r²SCAN+rVV10 run on GaSnSb(11-21) surface (P6_3mc, No. 186) finished: specific surface energy = 0.68 J/m^2
r2SCAN meta-GGA run on Sc3Co4Pd2In3 (I4/mmm), (001) surface, another cut finished: specific surface energy = 1.56 J/m^2
r²SCAN+rVV10 run on SrIF (strontium fluoroiodide) (P4/nmm, No. 129), (0 0 1) slab finished: specific surface energy = 0.12 J/m^2
r2SCAN meta-GGA run on BaMo3O10 (P21/c), (10-1) surface finished: specific surface energy = 0.35 J/m^2